Simulation summary

1. amorphous SiO2 with 4.1 OH per nm², band of the bend of OH bonded to Si (the higher in wavenumber of 2 such; one mode per cell) at the reacting site after the step O-H* + O-Hf(OH)3* → (O)2Hf(OH)2* + H2O (earlier: HfCl4 binds at O-H and loses Cl as HCl, then H2O replaces the grafted group's Cl with OH, releasing HCl (three times)), 1.5 nm² cell: rev-vdW-DF2 (remark: not checked against measurements; one small patch, and a learned potential made the glass; the product may have lower forms) infrared intensity (per cell, field normal to the surface) 1.5 km/mol